We ran r²SCAN+rVV10 on a surface Al atom (bonded to 6 Ni and 3 Al, and to O of the adsorbate; 0.2 Å above the adsorbate-free surface's top heavy atom; one of 2 alike) beside intact adsorbed Si(OEt)4 on bare NiAl(110) (coverage 1.08 per nm²) (remark: partly dissociated, with a bond stretched by over 18%) and found that its shortest Al–Ni bond is 2.51 Å, its longest Al–Ni bond length is 2.63 Å, its shortest Al–Al bond length is 2.85 Å, its maximum Al–Al bond length is 3.01 Å and its Al–O bond length to the adsorbate is 1.85 Å.